Simulation summary

Crystal	Space group	Functional	Result
GaSnBrCl4	C2/m	r2SCAN+rVV10	mean Bader charge (Ga) 1.65 e; mean Bader charge (Sn) 1.28 e; mean Bader charge (Br) -0.53 e; mean Bader charge (Cl) -0.60 e
K2CeSbSe4	P2/m	r2SCAN+rVV10	mean Bader charge (K) 0.80 e; mean Bader charge (Ce) 1.80 e; mean Bader charge (Sb) 1.08 e; mean Bader charge (Se) -1.12 e
Mg2Pt9Bi	P4/mmm	r2SCAN	mean Bader charge (Mg) 1.66 e; mean Bader charge (Pt) -0.49 e; mean Bader charge (Bi) 1.05 e
Ag2CuSbS4	I-42m	r2SCAN	mean Bader charge (Ag) 0.44 e; mean Bader charge (Cu) 0.58 e; mean Bader charge (Sb) 1.54 e; mean Bader charge (S) -0.75 e
Li5SnAs3	C2/c	r2SCAN	mean Bader charge (Li) 0.87 e; mean Bader charge (Sn) 0.66 e; mean Bader charge (As) -1.67 e
Hf3NiRh2Ga3	P-62m	r2SCAN	mean Bader charge (Hf) 1.65 e; mean Bader charge (Ni) -0.90 e; mean Bader charge (Rh) -1.67 e; mean Bader charge (Ga) -0.24 e
Ti6Zn7	R-3m	r2SCAN	mean Bader charge (Ti) 0.82 e; mean Bader charge (Zn) -0.70 e
CaAu4Zn2	I4/mmm	r2SCAN	mean Bader charge (Ca) 1.46 e; mean Bader charge (Au) -0.62 e; mean Bader charge (Zn) 0.52 e
MgZnS2	P3m1	r2SCAN	mean Bader charge (Mg) 1.67 e; mean Bader charge (Zn) 0.98 e; mean Bader charge (S) -1.33 e
Sc2CoNi	P4/mmm	r2SCAN	mean Bader charge (Sc) 1.46 e; mean Bader charge (Co) -1.45 e; mean Bader charge (Ni) -1.46 e
Sc5NiRu4	P4/mmm	r2SCAN	mean Bader charge (Sc) 1.48 e; mean Bader charge (Ni) -1.26 e; mean Bader charge (Ru) -1.53 e
CaYGa2	Amm2	r2SCAN	mean Bader charge (Ca) 1.35 e; mean Bader charge (Y) 1.57 e; mean Bader charge (Ga) -1.46 e
La3Ga3Al2	Cmcm	r2SCAN	mean Bader charge (La) 1.23 e; mean Bader charge (Ga) -1.54 e; mean Bader charge (Al) 0.46 e
Ba2CoF6	P-1	r2SCAN+U	mean Bader charge (Ba) 1.72 e; mean Bader charge (Co) 1.52 e; mean Bader charge (F) -0.83 e
NiRuTeO6	P-31c	r2SCAN+U	mean Bader charge (Ni) 1.44 e; mean Bader charge (Ru) 1.90 e; mean Bader charge (Te) 3.28 e; mean Bader charge (O) -1.10 e
NaLiPaCl6	P-31c	r2SCAN+rVV10	mean Bader charge (Na) 0.89 e; mean Bader charge (Li) 0.91 e; mean Bader charge (Pa) 2.51 e; mean Bader charge (Cl) -0.72 e
Y4ZrPd15	P4/mmm	r2SCAN	mean Bader charge (Y) 1.73 e; mean Bader charge (Zr) 1.82 e; mean Bader charge (Pd) -0.58 e
Nb2Co2InBi	I-42d	r2SCAN	mean Bader charge (Nb) 1.09 e; mean Bader charge (Co) -0.91 e; mean Bader charge (In) -0.05 e; mean Bader charge (Bi) -0.31 e
Cu10Te4S13	Cm	r2SCAN	mean Bader charge (Cu) 0.53 e; mean Bader charge (Te) 1.01 e; mean Bader charge (S) -0.72 e
SrPd4Si4	P42/nmc	r2SCAN	mean Bader charge (Sr) 1.42 e; mean Bader charge (Pd) -0.69 e; mean Bader charge (Si) 0.33 e
FeInF6	P-31c	r2SCAN+U	mean Bader charge (Fe) 2.18 e; mean Bader charge (In) 2.25 e; mean Bader charge (F) -0.74 e
MgCoSb	P4/nmm	r2SCAN	mean Bader charge (Mg) 1.59 e; mean Bader charge (Co) -0.54 e; mean Bader charge (Sb) -1.05 e
Y5SbSe5	C2/m	r2SCAN+rVV10	mean Bader charge (Y) 1.81 e; mean Bader charge (Sb) -1.86 e; mean Bader charge (Se) -1.44 e
MgCoF6	P-31c	r2SCAN+U	mean Bader charge (Mg) 1.81 e; mean Bader charge (Co) 2.04 e; mean Bader charge (F) -0.64 e
Sc2Ir2Zn	C2/c	r2SCAN	mean Bader charge (Sc) 1.62 e; mean Bader charge (Ir) -1.64 e; mean Bader charge (Zn) 0.04 e
Mg2Ag7	Cmcm	r2SCAN	mean Bader charge (Mg) 1.56 e; mean Bader charge (Ag) -0.45 e
PbIn2NpCl8	P2/m	r2SCAN+U	mean Bader charge (Pb) 1.37 e; mean Bader charge (In) 0.83 e; mean Bader charge (Np) 2.34 e; mean Bader charge (Cl) -0.67 e
LaAg2CuF8	P-1	r2SCAN+U	mean Bader charge (Ag) 1.07 e; mean Bader charge (La) 2.39 e; mean Bader charge (Cu) 1.41 e; mean Bader charge (F) -0.74 e
SrPt2Ga2	I4/mmm	r2SCAN	mean Bader charge (Sr) 1.40 e; mean Bader charge (Pt) -0.92 e; mean Bader charge (Ga) 0.22 e
Cs2CrI4	I4/mmm	r2SCAN+U+rVV10	mean Bader charge (Cs) 0.83 e; mean Bader charge (Cr) 1.10 e; mean Bader charge (I) -0.69 e
Y2Sc6Zr	P6/mmm	r2SCAN	mean Bader charge (Y) 0.52 e; mean Bader charge (Sc) 0.17 e; mean Bader charge (Zr) -2.05 e
PtSi	I4/mcm	r2SCAN	mean Bader charge (Pt) -1.37 e; mean Bader charge (Si) 1.37 e